Computed values

Ca2PdZn (P4/mmm) / r2SCAN meta-GGA / mean atoms-in-molecules (AIM) basin volume for Ca 14.4 Å^3 / mean atoms-in-molecules (AIM) basin volume for Pd 33.0 Å^3 / mean atoms-in-molecules (AIM) basin volume for Zn 29.3 Å^3
Li4Rh2TlIn (P-4m2) / r2SCAN meta-GGA / mean atoms-in-molecules (AIM) basin volume for Li 3.5 Å^3 / mean atoms-in-molecules (AIM) basin volume for Rh 28.4 Å^3 / mean atoms-in-molecules (AIM) basin volume for Tl 28.6 Å^3 / mean atoms-in-molecules (AIM) basin volume for In 25.3 Å^3
La3Hf2O4N3 (Imm2) / r2SCAN meta-GGA / mean atoms-in-molecules (AIM) basin volume for La 19.9 Å^3 / mean atoms-in-molecules (AIM) basin volume for Hf 10.0 Å^3 / mean atoms-in-molecules (AIM) basin volume for O 14.2 Å^3 / mean atoms-in-molecules (AIM) basin volume for N 15.0 Å^3
Ag2CuSnSe3S (Cm) / r2SCAN+rVV10 / mean atoms-in-molecules (AIM) basin volume for Ag 22.3 Å^3 / mean atoms-in-molecules (AIM) basin volume for Cu 14.5 Å^3 / mean atoms-in-molecules (AIM) basin volume for Sn 21.0 Å^3 / mean atoms-in-molecules (AIM) basin volume for Se 29.2 Å^3 / mean atoms-in-molecules (AIM) basin volume for S 25.2 Å^3
BaAg4S3 (Cmcm) / r2SCAN meta-GGA / mean atoms-in-molecules (AIM) basin volume for Ag 18.9 Å^3 / mean atoms-in-molecules (AIM) basin volume for Ba 26.9 Å^3 / mean atoms-in-molecules (AIM) basin volume for S 24.9 Å^3
LaYCr2O8 (I-4m2) / r2SCAN+U / mean atoms-in-molecules (AIM) basin volume for La 17.3 Å^3 / mean atoms-in-molecules (AIM) basin volume for Y 12.4 Å^3 / mean atoms-in-molecules (AIM) basin volume for Cr 7.7 Å^3 / mean atoms-in-molecules (AIM) basin volume for O 15.5 Å^3
Y2PtAuGa4 (Amm2) / r2SCAN meta-GGA / mean atoms-in-molecules (AIM) basin volume for Y 15.3 Å^3 / mean atoms-in-molecules (AIM) basin volume for Pt 24.9 Å^3 / mean atoms-in-molecules (AIM) basin volume for Au 24.7 Å^3 / mean atoms-in-molecules (AIM) basin volume for Ga 17.1 Å^3
In4Sn2Bi5 (C2/m) / r2SCAN+rVV10 / mean atoms-in-molecules (AIM) basin volume for In 27.1 Å^3 / mean atoms-in-molecules (AIM) basin volume for Sn 28.9 Å^3 / mean atoms-in-molecules (AIM) basin volume for Bi 35.0 Å^3
Sr2Cu4AlGe3 (P-4m2) / r2SCAN meta-GGA / mean atoms-in-molecules (AIM) basin volume for Sr 17.8 Å^3 / mean atoms-in-molecules (AIM) basin volume for Cu 17.5 Å^3 / mean atoms-in-molecules (AIM) basin volume for Al 12.7 Å^3 / mean atoms-in-molecules (AIM) basin volume for Ge 21.8 Å^3
LaInGe (Cmcm) / r2SCAN meta-GGA / mean atoms-in-molecules (AIM) basin volume for La 24.4 Å^3 / mean atoms-in-molecules (AIM) basin volume for In 29.5 Å^3 / mean atoms-in-molecules (AIM) basin volume for Ge 29.5 Å^3
Hf3ZnO (Cmcm) / r2SCAN meta-GGA / mean atoms-in-molecules (AIM) basin volume for Hf 16.7 Å^3 / mean atoms-in-molecules (AIM) basin volume for Zn 20.7 Å^3 / mean atoms-in-molecules (AIM) basin volume for O 10.2 Å^3
SrLaTe2 (P-3m1) / r2SCAN+rVV10 / mean atoms-in-molecules (AIM) basin volume for Sr 20.4 Å^3 / mean atoms-in-molecules (AIM) basin volume for La 25.1 Å^3 / mean atoms-in-molecules (AIM) basin volume for Te 47.7 Å^3
PbInIO6 (P312) / r2SCAN meta-GGA / mean atoms-in-molecules (AIM) basin volume for Pb 22.4 Å^3 / mean atoms-in-molecules (AIM) basin volume for In 12.1 Å^3 / mean atoms-in-molecules (AIM) basin volume for I 8.6 Å^3 / mean atoms-in-molecules (AIM) basin volume for O 15.2 Å^3
Fe2Pd8Pt (Immm) / r2SCAN meta-GGA / mean atoms-in-molecules (AIM) basin volume for Fe 10.3 Å^3 / mean atoms-in-molecules (AIM) basin volume for Pd 16.0 Å^3 / mean atoms-in-molecules (AIM) basin volume for Pt 17.1 Å^3
TlCuNpTe3 (Cmcm) / r2SCAN+rVV10 / mean atoms-in-molecules (AIM) basin volume for Tl 30.5 Å^3 / mean atoms-in-molecules (AIM) basin volume for Cu 16.0 Å^3 / mean atoms-in-molecules (AIM) basin volume for Np 21.7 Å^3 / mean atoms-in-molecules (AIM) basin volume for Te 38.3 Å^3
La3Ir2 (R-3) / r2SCAN meta-GGA / mean atoms-in-molecules (AIM) basin volume for La 24.2 Å^3 / mean atoms-in-molecules (AIM) basin volume for Ir 30.4 Å^3